## Si3N4 on the polar faces of Al0.25Ga0.75N, Ga atom (bonded to 3 N at 1.87 to 2.10 Å and 1 Si at 2.47 Å; 1.8 Å from the defect's centre; 1.1 Å into the Al0.25Ga0.75N from the interface at the N face (000-1) of Al0.25Ga0.75N) at an N vacancy (charge -1; 0.8 Å into the Al0.25Ga0.75N from the interface at the N face (000-1) of Al0.25Ga0.75N) in a stack
hybrid DFT (HSE06) results
remark: one small model of the interface
IAO partial charge on Ga in the ground state: 0.56 e

## a-HfO₂/a-InGaZnO₄ stack, Ga atom (bonded to 3 O at 1.85 to 1.92 Å and 1 In at 2.77 Å; 1.5 Å from the defect's centre; 6.8 Å into the amorphous InGaZnO4 from the interface) at an O vacancy (charge 0; 6.3 Å into the amorphous InGaZnO4 from the interface) in a stack
hybrid DFT (HSE06) results
remark: one small model of the interface; includes a wider rearrangement of the stack
IAO partial charge on Ga in the ground state: 0.69 e